Simulation summary

r2SCAN+D3(BJ) run on SiS2 [P42/nmc], on the lattice of GeS2 (remark: doubtful: a control may not isolate what it is meant to, or may not be quite as described) finished: GH = 21.62 GPa, VRH-averaged elastic modulus E = 50.85 GPa, elastic stiffness constant C11 = 152.7 GPa, elastic stiffness constant C12 = -14.05 GPa, elastic stiffness constant C13 = 5.28 GPa, elastic stiffness constant C44 = 11.37 GPa
PET-OMat-S (machine-learned potential) run on Sb6ScY5 [C2/m, no. 12] finished: GH = 31.02 GPa, VRH-averaged elastic modulus E = 79.01 GPa, Poisson's ratio (Voigt–Reuss–Hill average) = 0.274, polycrystalline longitudinal sound velocity = 4.149 km/s, transverse sound velocity vt of the polycrystalline aggregate = 2.316 km/s, elastic Debye temperature θD = 249.3 K
DFT-LDA run on As2Cd2Sr [P-3m1, no. 164] finished: GH = 31.93 GPa, VRH-averaged elastic modulus E = 81.39 GPa, elastic stiffness constant C11 = 114.7 GPa, elastic stiffness constant C12 = 40.76 GPa, elastic stiffness constant C13 = 34.96 GPa
PET-OMat-S (machine-learned potential) run on MgNa2SnTe4 [I-4, no. 82] (remark: doubtful: it relaxed to a cell whose proportions differ from the given one's by over 8%) finished: GH = 6.08 GPa, VRH-averaged elastic modulus E = 16.55 GPa, elastic stiffness constant C11 = 30.95 GPa, elastic stiffness constant C12 = 18.22 GPa, elastic stiffness constant C13 = 17.25 GPa, elastic stiffness constant C33 = 19.06 GPa
SevenNet-0 (machine-learned potential) run on Au3Zr [Pmmn, no. 59] finished: GH = 15.11 GPa, VRH-averaged elastic modulus E = 43.66 GPa, Poisson's ratio (Voigt–Reuss–Hill average) = 0.445, polycrystalline longitudinal sound velocity = 3.189 km/s, transverse sound velocity vt of the polycrystalline aggregate = 1.002 km/s, elastic Debye temperature θD = 127.7 K
SevenNet-0+D3(BJ) (machine-learned potential) run on BiCdFO2 [P21/m, no. 11] finished: GH = 17.86 GPa, VRH-averaged elastic modulus E = 46.50 GPa, Poisson's ratio (Voigt–Reuss–Hill average) = 0.302
GGA-PBEsol run on O3PbV [P21/m, no. 11] finished: GH = 33.92 GPa, VRH-averaged elastic modulus E = 82.68 GPa, maximum local spin moment = 0.750 Bohr magnetons, Poisson's ratio (Voigt–Reuss–Hill average) = 0.219, polycrystalline longitudinal sound velocity = 3.687 km/s, transverse sound velocity vt of the polycrystalline aggregate = 2.212 km/s
GGA-PBEsol run on NaO6SbSc2 [R3, no. 146], at the lattice parameters of NaSc2BiO6 finished: GH = 57.75 GPa, VRH-averaged elastic modulus E = 146.3 GPa, elastic stiffness constant C11 = 205.4 GPa, elastic stiffness constant C12 = 82.77 GPa, elastic stiffness constant C13 = 49.72 GPa
PET-MAD-S 1.6 (machine-learned potential) run on Cl8Cs2KPb2 [P-1, no. 2] finished: GH = 5.38 GPa, VRH-averaged elastic modulus E = 13.45 GPa, Poisson's ratio (Voigt–Reuss–Hill average) = 0.251, polycrystalline longitudinal sound velocity = 2.441 km/s, transverse sound velocity vt of the polycrystalline aggregate = 1.408 km/s, elastic Debye temperature θD = 128.8 K
PET-OMat-S (machine-learned potential) run on Ag3Mo5 [C2/m, no. 12] finished: GH = 32.26 GPa, VRH-averaged elastic modulus E = 91.26 GPa, Poisson's ratio (Voigt–Reuss–Hill average) = 0.414, polycrystalline longitudinal sound velocity = 4.657 km/s, transverse sound velocity vt of the polycrystalline aggregate = 1.782 km/s, elastic Debye temperature θD = 236.8 K
PET-MAD-S 1.6 (machine-learned potential) run on Lu3MgRh3Zn2 [Amm2, no. 38] finished: GH = 31.94 GPa, VRH-averaged elastic modulus E = 86.93 GPa, Poisson's ratio (Voigt–Reuss–Hill average) = 0.361, polycrystalline longitudinal sound velocity = 3.835 km/s, transverse sound velocity vt of the polycrystalline aggregate = 1.790 km/s, elastic Debye temperature θD = 227.7 K
MACE-MPA-0 (machine-learned potential) run on CrHf3N8Sc3 [R-3m, no. 166] finished: GH = 137.0 GPa, VRH-averaged elastic modulus E = 335.8 GPa, elastic stiffness constant C11 = 393.0 GPa, elastic stiffness constant C12 = 107.7 GPa, elastic stiffness constant C13 = 116.8 GPa, elastic stiffness constant C33 = 369.1 GPa
PET-OMat-S (machine-learned potential) run on BiInTe [Pnma, no. 62] (remark: doubtful: it relaxed to a cell whose proportions differ from the given one's by over 8%) finished: GH = 11.14 GPa, VRH-averaged elastic modulus E = 27.52 GPa, Poisson's ratio (Voigt–Reuss–Hill average) = 0.235, polycrystalline longitudinal sound velocity = 2.183 km/s, transverse sound velocity vt of the polycrystalline aggregate = 1.284 km/s, elastic Debye temperature θD = 127.2 K
PET-OMat-S (machine-learned potential) run on Ag12Cr2Mo [I4/m, no. 87] finished: GH = 33.30 GPa, VRH-averaged elastic modulus E = 88.38 GPa, elastic stiffness constant C11 = 120.8 GPa, elastic stiffness constant C12 = 61.45 GPa, elastic stiffness constant C13 = 75.50 GPa, elastic stiffness constant C33 = 100.7 GPa
MACE-MPA-0 (machine-learned potential) run on AsNi3Sr4 [Pmm2, no. 25] finished: GH = 17.72 GPa, VRH-averaged elastic modulus E = 44.35 GPa, Poisson's ratio (Voigt–Reuss–Hill average) = 0.251, polycrystalline longitudinal sound velocity = 3.384 km/s, transverse sound velocity vt of the polycrystalline aggregate = 1.950 km/s, elastic Debye temperature θD = 215.4 K
PET-OMat-S (machine-learned potential) run on Cu2S2SnTe [Imm2, no. 44] finished: GH = 23.50 GPa, VRH-averaged elastic modulus E = 61.98 GPa, Poisson's ratio (Voigt–Reuss–Hill average) = 0.319, polycrystalline longitudinal sound velocity = 4.103 km/s, transverse sound velocity vt of the polycrystalline aggregate = 2.116 km/s, elastic Debye temperature θD = 247.8 K
MACE-MPA-0 (machine-learned potential) run on GaRh2Ti2Zn [C2/m, no. 12] finished: GH = 57.89 GPa, VRH-averaged elastic modulus E = 155.0 GPa, Poisson's ratio (Voigt–Reuss–Hill average) = 0.339, polycrystalline longitudinal sound velocity = 5.457 km/s, transverse sound velocity vt of the polycrystalline aggregate = 2.696 km/s, elastic Debye temperature θD = 364.0 K
GGA-PBEsol run on AlF5Na2 [Immm, no. 71] finished: GH = 30.86 GPa, VRH-averaged elastic modulus E = 77.91 GPa, Poisson's ratio (Voigt–Reuss–Hill average) = 0.262, polycrystalline longitudinal sound velocity = 5.820 km/s, transverse sound velocity vt of the polycrystalline aggregate = 3.303 km/s
SevenNet-0 (machine-learned potential) run on Hg3PbTe4 [I-42m, no. 121] finished: GH = 6.68 GPa, VRH-averaged elastic modulus E = 18.69 GPa, elastic stiffness constant C11 = 36.31 GPa, elastic stiffness constant C12 = 27.63 GPa, elastic stiffness constant C13 = 28.51 GPa, elastic stiffness constant C33 = 36.81 GPa
PET-OMat-S+D3(BJ) (machine-learned potential) run on HfS3Se3Zr2 [Cm, no. 8] finished: GH = 27.60 GPa, VRH-averaged elastic modulus E = 67.54 GPa, Poisson's ratio (Voigt–Reuss–Hill average) = 0.223
MACE-MPA-0 (machine-learned potential) run on Ba3O5Ru [Immm, no. 71] finished: GH = 32.43 GPa, VRH-averaged elastic modulus E = 86.04 GPa, Poisson's ratio (Voigt–Reuss–Hill average) = 0.327, polycrystalline longitudinal sound velocity = 4.456 km/s, transverse sound velocity vt of the polycrystalline aggregate = 2.261 km/s, elastic Debye temperature θD = 292.0 K
SevenNet-l3i5 (machine-learned potential) run on As4HfPt4Zr2 [Pm, no. 6] finished: GH = 30.18 GPa, VRH-averaged elastic modulus E = 83.24 GPa, Poisson's ratio (Voigt–Reuss–Hill average) = 0.379, polycrystalline longitudinal sound velocity = 3.635 km/s, transverse sound velocity vt of the polycrystalline aggregate = 1.604 km/s, elastic Debye temperature θD = 203.7 K
PET-MAD-S 1.6 (machine-learned potential) run on ordered Ta0.5Nb0.5C [P-3m1, no. 164] finished: GH = 113.6 GPa, VRH-averaged elastic modulus E = 295.0 GPa, Poisson's ratio (Voigt–Reuss–Hill average) = 0.299, polycrystalline longitudinal sound velocity = 6.466 km/s, transverse sound velocity vt of the polycrystalline aggregate = 3.463 km/s, elastic Debye temperature θD = 489.0 K
MACE-MPA-0 (machine-learned potential) run on In6Ga2N [Fm-3m], on the lattice of Sc6Ga2N finished: GH = 5.11 GPa, VRH-averaged elastic modulus E = 15.11 GPa, elastic stiffness constant C11 = 115.7 GPa, elastic stiffness constant C12 = 115.3 GPa, elastic stiffness constant C44 = 16.09 GPa, Poisson's ratio (Voigt–Reuss–Hill average) = 0.478
r2SCAN meta-GGA run on Cd3MgTe6Zn2 [P3m1, no. 156] finished: GH = 16.05 GPa, VRH-averaged elastic modulus E = 42.72 GPa, elastic stiffness constant C11 = 63.38 GPa, elastic stiffness constant C12 = 32.20 GPa, elastic stiffness constant C13 = 27.06 GPa
SevenNet-0 (machine-learned potential) run on ordered MnAl0.5In0.5 [P4/mmm, no. 123] finished: GH = 28.65 GPa, VRH-averaged elastic modulus E = 74.85 GPa, elastic stiffness constant C11 = 95.85 GPa, elastic stiffness constant C12 = 32.01 GPa, elastic stiffness constant C13 = 61.42 GPa, elastic stiffness constant C33 = 83.76 GPa
MACE-MPA-0 (machine-learned potential) run on AgCu2PSe4 [P-42m, no. 111] finished: GH = 5.95 GPa, VRH-averaged elastic modulus E = 15.89 GPa, elastic stiffness constant C11 = 26.38 GPa, elastic stiffness constant C12 = 10.38 GPa, elastic stiffness constant C13 = 9.66 GPa, elastic stiffness constant C33 = 32.67 GPa
PET-OMat-S (machine-learned potential) run on Au2CdPbS3Te [Cm, no. 8], at the lattice parameters of Ag2CdPbS3Te (remark: doubtful: a control may not isolate what it is meant to, or may not be quite as described) finished: GH = 6.14 GPa, VRH-averaged elastic modulus E = 17.12 GPa
GGA-PBEsol run on AgGaHg2Te4 [I-4, no. 82] finished: GH = 15.67 GPa, VRH-averaged elastic modulus E = 42.16 GPa, elastic stiffness constant C11 = 58.08 GPa, elastic stiffness constant C12 = 38.79 GPa, elastic stiffness constant C13 = 39.28 GPa, elastic stiffness constant C33 = 57.54 GPa
GFN1-xTB (tight binding) run on zincblende CTi [F-43m, no. 216] finished: GH = 41.42 GPa, VRH-averaged elastic modulus E = 115.6 GPa, energy relative to the rock-salt phase = 275.7 meV/atom, Poisson's ratio (Voigt–Reuss–Hill average) = 0.395, polycrystalline longitudinal sound velocity = 7.581 km/s, transverse sound velocity vt of the polycrystalline aggregate = 3.158 km/s; vs experiment: CTi (Fm-3m): Young's modulus = 462 GPa (298 K, average value), longitudinal speed of sound = 10.12 km/s (ceramic, ultrasonic pulse-echo), transverse speed of sound = 6.1 km/s (ceramic, 96% dense, pulse-echo ultrasonic); CTi (cubic, Fm-3m): Poisson's ratio = 0.199 (293 K, polycrystal average from single-crystal data); CTi (face centered cubic, Fm-3m): shear modulus = 186 GPa
r2SCAN meta-GGA run on Co6NbTi5 [Cmmm, no. 65] (remark: doubtful) finished: GH = 77.28 GPa, VRH-averaged elastic modulus E = 200.9 GPa, Poisson's ratio (Voigt–Reuss–Hill average) = 0.299, polycrystalline longitudinal sound velocity = 6.208 km/s, transverse sound velocity vt of the polycrystalline aggregate = 3.322 km/s, elastic Debye temperature θD = 463.3 K
r2SCAN meta-GGA run on HNaSe [P21/m, no. 11] finished: GH = 9.25 GPa, VRH-averaged elastic modulus E = 24.03 GPa, Poisson's ratio (Voigt–Reuss–Hill average) = 0.299, polycrystalline longitudinal sound velocity = 3.306 km/s, transverse sound velocity vt of the polycrystalline aggregate = 1.771 km/s